First-principles data

La3FeO6 (No. 146) | GGA-PBEsol | lattice constant a 5.926 Å | unit cell dimension c 14.55 Å
wurtzite InSb(10-10) surface (No. 186), 4.0 Å slab | HSE06+D3(BJ) | E_vac − E_VBM 5.21 eV [lab value: InSb (F-43m): ionisation energy 4.77 eV (photothreshold)]